Simulation summary

We ran r2SCAN on a neutral Cu(Al) center in PdCuAl2 (space group P4/mmm) (supercell size: 32 atoms) and found that its density of states within about 0.4 eV of the Fermi level is 0.213 states/eV per atom.
When a neutral Ge-on-Co antisite (6-fold site) in Ti4Co7Ge3Si3 (space group R3m) (34-atom cell, from the pure elements) is calculated with HSE06 (remark: doubtful: it includes the strain energy of another functional's geometry), the formation energy is 4.14 eV.
We ran PBEsol on Sc4HfAl2(0001) surface (space group R-3m) (d_slab = 14.5 Å) and found that its density of states within about 0.2 eV of the Fermi level is 1.278 states/eV per atom.
We ran HSE06 on the (100) surface of V6Mo (space group C2/m) (13.3 Å film) and found that its computed band gap is 0.00 eV.